{"formula": "SnCdAg2S4", "sg": "I-42m, No. 121", "case": "point defect N_S", "xc": "r²SCAN+rVV10 with HSE06 band edges", "(0/-1) defect level above the top of the valence band [eV]": 0.81, "(0/-1) defect level below the bottom of the conduction band [eV]": 0.50}
{"formula": "MgSiAsP", "sg": "I212121", "case": "As on P's site, in the growth that favours it most", "xc": "r²SCAN with HSE06 band edges", "formation energy in the +2 charge state with the Fermi level at the valence band maximum [eV]": 0.62, "formation energy in the +1 charge state with the Fermi level at the valence band maximum [eV]": 0.26, "formation energy in the 0 charge state with the Fermi level at the valence band maximum [eV]": 0.00}